First-principles data

RPBE-D3//r²SCAN+rVV10 run on AlMe3 adsorbed on a free monolayer of WS2, coverage 0.72 per nm², intact (remark: not checked against measurements; counts from the monomer, though the vapour can be largely dimers) finished: Ead (negative values indicate attraction to the surface) = -0.60 eV
HSE06 run on oxygen interstitial (O_i) in a-In-Ga-Zn-O with In:Ga:Zn = 2:1:2, at a site where it rests at charge 0 as a peroxide ion, with O bonded to Zn at 1.99 Å, Zn at 1.99 Å, and O bonded to Zn at 1.96 Å, In at 2.24 Å (remark: a learned potential made the glass; not checked against measurements, and a related check on crystals missed; a single hole may be bound too weakly; one site in one model; a lower form of another sort isn't counted) finished: Ec − ε(0/−) = -0.09 eV, Ec − ε(−/2−) = 1.20 eV, ε(0/−) − Ev = 2.46 eV, ε(−/2−) − Ev = 1.17 eV
LAK run on CaCoSi in P4/nmm, r2SCAN structure (remark: without dispersion, so weakly bound layers or chains may lie too far apart) finished: a-axis ρ₀λ figure of merit in the constant-mean-free-path approximation = 18.2 ×10⁻¹⁶ Ω m², ρλ along the c axis at constant λ = 14.4 ×10⁻¹⁶ Ω m², resistivity times electron mean free path (same λ for all states, from the directional mean of the conductivity) = 16.8 ×10⁻¹⁶ Ω m²
ωB97X-D3(BJ) run on gaseous MoCl(NCMe)2, name: bis(acetonitrile)chloromolybdenum finished: zero-point energy = 2.567 eV